r²SCAN run on InAgMg₂ (space group P4/mmm) finished: K0 = 54 GPa
r²SCAN run on Rh₇Ru₅ (space group P3m1) finished: K0 = 304 GPa